{"formula": "MnLiCs2Br6", "sg": "P-3m1", "xc": "r²SCAN+U+rVV10", "intraband plasma frequency [eV]": 0.94, "root-mean-square Fermi velocity [×10⁵ m/s]": 2.08, "product of electrical resistivity ρ and carrier mean free path λ [×10⁻¹⁶ Ω m²]": 118, "lowest Drude plasma frequency [eV]": 0.13, "maximum Drude plasma frequency [eV]": 1.15, "product of resistivity and electron mean free path along the most favourable axis [×10⁻¹⁶ Ω m²]": 79.1}
{"formula": "MgCuAl3", "sg": "P21/m", "xc": "r2SCAN", "volume-normalized absorption cross section of a small nanosphere in water (400–700 nm) [μm²/μm³]": 6.2, "volume-normalized absorption cross section of a small nanosphere in water (700–1350 nm) [μm²/μm³]": 1.7}